| Crystal | Case | Functional | Remark | Equilibrium trap charge state with the Fermi level at E$_v$ of GaN [e] | Stable charge state at the CBM of GaN [e] |
|---|---|---|---|---|---|
| F on N's site with added H near the interface of Si3N4 on the polar faces of GaN | Ga-face GaN(0001)/Si$_3$N$_4$, interface no. 1, 1.2 Å on the GaN side | TASK | one site in one model; shallow levels aren't counted; its depth differs with its charge | 3 | 1 |
| an Al vacancy near the interface of pseudomorphic Al0.5Ga0.5N on GaN(0001) | 1.0 Å into the Al0.5Ga0.5N from interface 2, the N face, (000-1), of GaN against Al0.5Ga0.5N, at a site bonded to 4 N | HISS | one site in one model; shallow levels aren't counted; the defect moves or rebonds away from this site; a broken-symmetry spin state | 4 | -3 |
| Ga vacancy near the SiO$_2$/GaN(1-100) interface | 0.6 Å deep in GaN from interface 2, site coordinated by 3 N and 1 O | r²SCAN | one site in one model; shallow levels aren't counted; includes a wider rearrangement of the stack; the carrier is trapped on other atoms nearby | 3 | 0.00 |